Computed values

Calculations on solid Ca(C13H22N)2 (C13H22N has SMILES Cc1c(C)c(CCN(C)C)[c-](C)c1C) (molecular crystal, sp. gr. R-3c, Z(primitive) = 6, assumed isotypic with the Ba analogue) with PBE0-D4//rev-vdW-DF2 (remark: the same calculation in rev-vdW-DF2 missed its lab check on differences between like compounds) yield a vibrationless sublimation energy Δ<sub>sub</sub>E at 0 K of 118.2 kJ/mol, an enthalpy of sublimation at 298 K, estimated as the static sublimation energy minus 2RT of 113.2 kJ/mol and a D4 vdW part of the vibrationless sublimation energy of 129.8 kJ/mol. Calculations on solid Mn(C6H5O)(CO)3 (C6H5O has SMILES [O-]C=C1C=CC=C1) (P21/c molecular crystal with 4 formula units in the primitive unit cell) with PBE0-D4//rev-vdW-DF2 (remark: the same calculation in rev-vdW-DF2 missed its lab check on differences between like compounds) yield a vibrationless sublimation energy Δ<sub>sub</sub>E at 0 K of 92.0 kJ/mol, a molar sublimation enthalpy Δ_subH_m(298 K) of 86.0 kJ/mol and a D4 vdW part of the vibrationless sublimation energy of 81.9 kJ/mol. With r2SCAN+rVV10//rev-vdW-DF2, we obtain for the sublimation 1/2 Ga2(NHtBu)2(NMe2)4(s) → GaC8H22N3(g) (molecular crystal, sp. gr. P21/c, Z(primitive) = 2, assumed isotypic with the Al analogue) (remark: the same calculation in rev-vdW-DF2 missed its lab check on differences between like compounds) a vibrationless sublimation energy Δ<sub>sub</sub>E at 0 K of 178.7 kJ/mol and an enthalpy of sublimation at 298 K, estimated as the static sublimation energy minus 2RT of 173.7 kJ/mol. Calculations on the sublimation 1/2 Zr2(C7H17N2O)2(OEt)6(s) → ZrC13H32N2O4(g) (C7H17N2O has SMILES CN(C)CC([O-])CN(C)C) (molecular crystal, P-1, Z = 2 per primitive cell, hypothetical packing taken from the Ti analogue, ordered model of a disordered structure) with r2SCAN+rVV10//rev-vdW-DF2 (remark: the same calculation in rev-vdW-DF2 missed its lab check on differences between like compounds) yield a vibrationless sublimation energy Δ<sub>sub</sub>E at 0 K of 184.7 kJ/mol and an enthalpy of sublimation at 298 K, estimated as the static sublimation energy minus 2RT of 179.8 kJ/mol. With r2SCAN-D4//rev-vdW-DF2, we obtain for solid Dy(thd)3(bipy) (P-1 molecular crystal with 2 formula units in the primitive unit cell) (remark: the same calculation in rev-vdW-DF2 missed its lab check on differences between like compounds) a vibrationless sublimation energy Δ<sub>sub</sub>E at 0 K of 181.8 kJ/mol, a molar sublimation enthalpy Δ_subH_m(298 K) of 177.5 kJ/mol and a D4 vdW part of the vibrationless sublimation energy of 138.1 kJ/mol. With PBE0-D4//rev-vdW-DF2, we obtain for solid C6H12BNO3 (SMILES C1C[N+]23CCO[B-]2(O1)OCC3) (molecular crystal, space group Pca21, 4 formula units per primitive cell) (remark: the same calculation in rev-vdW-DF2 missed its lab check on differences between like compounds; the molecule's bonding changes as it leaves the crystal) a vibrationless sublimation energy Δ<sub>sub</sub>E at 0 K of 112.3 kJ/mol, a molar sublimation enthalpy Δ_subH_m(298 K) of 105.4 kJ/mol and a D4 vdW part of the vibrationless sublimation energy of 75.7 kJ/mol. Calculations on the sublimation Zn2(C17H32N3)2(Et)2(s) → Zn2(C17H32N3)2(Et)2(g) (C17H32N3 has SMILES CCN(CC)C(=NC1CCCCC1)[N-]C1CCCCC1) (molecular crystal, space group P-1) with r2SCAN+rVV10//rev-vdW-DF2 (remark: the same calculation in rev-vdW-DF2 missed its lab check on differences between like compounds) yield a vibrationless sublimation energy Δ<sub>sub</sub>E at 0 K of 208.6 kJ/mol and a molar sublimation enthalpy Δ_subH_m(298 K) of 206.1 kJ/mol. Calculations on solid Os(cod)(C7H7F) (C7H7F has SMILES Cc1ccc(F)cc1) (molecular crystal, P21/c, Z = 4 per primitive cell, hypothetical packing taken from the Ru analogue, ordered model of a disordered structure) with r2SCAN-D4//rev-vdW-DF2 (remark: the same calculation in rev-vdW-DF2 missed its lab check on differences between like compounds) yield a vibrationless sublimation energy Δ<sub>sub</sub>E at 0 K of 104.2 kJ/mol, a molar sublimation enthalpy Δ_subH_m(298 K) of 98.8 kJ/mol and a D4 vdW part of the vibrationless sublimation energy of 67.2 kJ/mol. Calculations on solid Os(tmeda)(acac)2 (molecular crystal, sp. gr. P-1, Z(primitive) = 2, assumed isotypic with the Ru analogue) with PBE0-D4//rev-vdW-DF2 (remark: the same calculation in rev-vdW-DF2 missed its lab check on differences between like compounds) yield a vibrationless sublimation energy Δ<sub>sub</sub>E at 0 K of 116.0 kJ/mol, an enthalpy of sublimation at 298 K, estimated as the static sublimation energy minus 2RT of 111.1 kJ/mol and a D4 vdW part of the vibrationless sublimation energy of 131.1 kJ/mol. With rev-vdW-DF2, we obtain for the sublimation 1/3 Ga3(CH2SiMe3)6(N3)3(s) → GaC8H22N3Si2(g) (CH2SiMe3 has SMILES C[Si](C)(C)[CH2-]) (P-1 molecular crystal with 2 formula units in the primitive unit cell) (remark: this method missed its lab check on differences between like compounds; this functional's sublimation energies depend on the pseudopotentials) a vibrationless sublimation energy Δ<sub>sub</sub>E at 0 K of 147.6 kJ/mol and an enthalpy of sublimation at 298 K, estimated as the static sublimation energy minus 2RT of 142.6 kJ/mol. With r2SCAN+rVV10//rev-vdW-DF2, we obtain for solid C6H17BClN (SMILES CC[N+]([BH2-]Cl)(CC)CC) (molecular crystal, space group P21, 2 formula units per primitive cell) (remark: the same calculation in rev-vdW-DF2 missed its lab check on differences between like compounds) a vibrationless sublimation energy Δ<sub>sub</sub>E at 0 K of 105.4 kJ/mol and a molar sublimation enthalpy Δ_subH_m(298 K) of 100.3 kJ/mol. With PBE0-D4//rev-vdW-DF2, we obtain for the sublimation 1/2 Hf2(C8H14NO2)2(OiPr)6(s) → HfC17H35NO5(g) (C8H14NO2 has SMILES COCCN=C(C)C=C(C)[O-]) (molecular crystal, space group P-1, 1 formula unit per primitive cell, hypothetical packing copied from the Zr analogue) (remark: the same calculation in rev-vdW-DF2 missed its lab check on differences between like compounds) a vibrationless sublimation energy Δ<sub>sub</sub>E at 0 K of 148.3 kJ/mol and a molar sublimation enthalpy Δ_subH_m(298 K) of 142.7 kJ/mol. Calculations on solid Co(C15H23Si2)2 (C15H23Si2 has SMILES C[Si](C)(C)c1cc([Si](C)(C)C)[c-]2ccccc12) (molecular crystal, space group P21/c, 4 formula units per primitive cell) with r2SCAN+rVV10//rev-vdW-DF2 (remark: the same calculation in rev-vdW-DF2 missed its lab check on differences between like compounds) yield a vibrationless sublimation energy Δ<sub>sub</sub>E at 0 K of 163.0 kJ/mol and an enthalpy of sublimation at 298 K, estimated as the static sublimation energy minus 2RT of 158.0 kJ/mol. Calculations on solid Ir(thd)3 (molecular crystal, C2/c, Z = 4 per primitive cell, hypothetical packing taken from the Sc analogue, ordered model of a disordered structure) with PBE0-D4//rev-vdW-DF2 (remark: the same calculation in rev-vdW-DF2 missed its lab check on differences between like compounds) yield a vibrationless sublimation energy Δ<sub>sub</sub>E at 0 K of 117.9 kJ/mol, an enthalpy of sublimation at 298 K, estimated as the static sublimation energy minus 2RT of 113.0 kJ/mol and a D4 vdW part of the vibrationless sublimation energy of 166.2 kJ/mol. With r2SCAN+rVV10//rev-vdW-DF2, we obtain for solid Fe(C8H13SeSi)(C5H5) (C8H13SeSi has SMILES C[Si](C)(C)[Se]c1ccc[cH-]1) (molecular crystal in the Pnma structure, primitive cell containing 4 formula units) (remark: the same calculation in rev-vdW-DF2 missed its lab check on differences between like compounds) a vibrationless sublimation energy Δ<sub>sub</sub>E at 0 K of 114.3 kJ/mol and a molar sublimation enthalpy Δ_subH_m(298 K) of 109.3 kJ/mol. With rev-vdW-DF2, we obtain for solid Gd(C10H10F7O2)3(bipy) (C10H10F7O2 has SMILES CC(C)(C)C(=O)C=C([O-])C(F)(F)C(F)(F)C(F)(F)F) (molecular crystal, sp. gr. P21/c, Z(primitive) = 4, assumed isotypic with the Dy analogue) (remark: this method missed its lab check on differences between like compounds; this functional's sublimation energies depend on the pseudopotentials) a vibrationless sublimation energy Δ<sub>sub</sub>E at 0 K of 193.4 kJ/mol, an enthalpy of sublimation at 298 K, estimated as the static sublimation energy minus 2RT of 188.5 kJ/mol, an E(unrelaxed isolated molecule) − E(crystal per molecule) of 215.7 kJ/mol and an intramolecular energy change on going from the crystal conformation to the relaxed gas-phase conformation of -22.3 kJ/mol. With r2SCAN-D4//rev-vdW-DF2, we obtain for solid Re(C8H7)(CO)3 (C8H7 has SMILES C1=Cc2ccc[c-]2C1) (P-1 molecular crystal with 2 formula units in the primitive unit cell) (remark: the same calculation in rev-vdW-DF2 missed its lab check on differences between like compounds) a vibrationless sublimation energy Δ<sub>sub</sub>E at 0 K of 99.7 kJ/mol, a molar sublimation enthalpy Δ_subH_m(298 K) of 94.0 kJ/mol and a D4 vdW part of the vibrationless sublimation energy of 55.1 kJ/mol. With r2SCAN+rVV10//rev-vdW-DF2, we obtain for crystalline Os<sub>3</sub>(CO)<sub>10</sub>H<sub>2</sub> (P-1 molecular crystal with 2 formula units in the primitive unit cell) (remark: the same calculation in rev-vdW-DF2 missed its lab check on differences between like compounds) a vibrationless sublimation energy Δ<sub>sub</sub>E at 0 K of 121.6 kJ/mol and a molar sublimation enthalpy Δ_subH_m(298 K) of 116.7 kJ/mol. Calculations on the sublimation 1/2 In2(hmds)4Cl2(s) → InC12ClH36N2Si4(g) (P-1 molecular crystal with 2 formula units in the primitive unit cell) with r2SCAN-D4//rev-vdW-DF2 (remark: the same calculation in rev-vdW-DF2 missed its lab check on differences between like compounds) yield a vibrationless sublimation energy Δ<sub>sub</sub>E at 0 K of 128.8 kJ/mol and an enthalpy of sublimation at 298 K, estimated as the static sublimation energy minus 2RT of 123.9 kJ/mol. With rev-vdW-DF2, we obtain for solid Co(tmeda)(C4H14NSi2)2 (C4H14NSi2 has SMILES C[SiH](C)[N-][SiH](C)C) (P21/c molecular crystal with 4 formula units in the primitive unit cell) (remark: this method missed its lab check on differences between like compounds; this functional's sublimation energies depend on the pseudopotentials) a vibrationless sublimation energy Δ<sub>sub</sub>E at 0 K of 141.2 kJ/mol, an enthalpy of sublimation at 298 K, estimated as the static sublimation energy minus 2RT of 136.3 kJ/mol, an E(unrelaxed isolated molecule) − E(crystal per molecule) of 145.1 kJ/mol and an intramolecular energy change on going from the crystal conformation to the relaxed gas-phase conformation of -3.9 kJ/mol. Calculations on solid Pr(phen)(S2CNEt2)3 (P21/c molecular crystal with 4 formula units in the primitive unit cell) with r2SCAN-D4//rev-vdW-DF2 (remark: the same calculation in rev-vdW-DF2 missed its lab check on differences between like compounds) yield a vibrationless sublimation energy Δ<sub>sub</sub>E at 0 K of 242.9 kJ/mol, an enthalpy of sublimation at 298 K, estimated as the static sublimation energy minus 2RT of 237.9 kJ/mol and a D4 vdW part of the vibrationless sublimation energy of 137.2 kJ/mol. Calculations on solid Os(C7H7O)(C5H5) (C7H7O has SMILES CC([O-])=C1C=CC=C1) (molecular crystal, sp. gr. P21/c, Z(primitive) = 4, assumed isotypic with the Ru analogue) with r2SCAN+rVV10//rev-vdW-DF2 (remark: the same calculation in rev-vdW-DF2 missed its lab check on differences between like compounds) yield a vibrationless sublimation energy Δ<sub>sub</sub>E at 0 K of 122.2 kJ/mol and a molar sublimation enthalpy Δ_subH_m(298 K) of 115.9 kJ/mol. Calculations on solid Fe2(C4H8S2)(CO)6 (C4H8S2 has SMILES CCC([S-])C[S-]) (molecular crystal, P-1, Z = 4 (primitive cell), ordered model of the disordered structure) with r2SCAN+rVV10//rev-vdW-DF2 (remark: the same calculation in rev-vdW-DF2 missed its lab check on differences between like compounds) yield a vibrationless sublimation energy Δ<sub>sub</sub>E at 0 K of 110.6 kJ/mol and an enthalpy of sublimation at 298 K, estimated as the static sublimation energy minus 2RT of 105.6 kJ/mol. With r2SCAN+rVV10//rev-vdW-DF2, we obtain for solid Al(C8H7F3NO2)3 (C8H7F3NO2 has SMILES Cc1nc(C=C([O-])C(F)(F)F)oc1C) (molecular solid, Pbca (No. 61), 8 formula units per unit cell) (remark: the same calculation in rev-vdW-DF2 missed its lab check on differences between like compounds) a vibrationless sublimation energy Δ<sub>sub</sub>E at 0 K of 174.5 kJ/mol and an enthalpy of sublimation at 298 K, estimated as the static sublimation energy minus 2RT of 169.5 kJ/mol.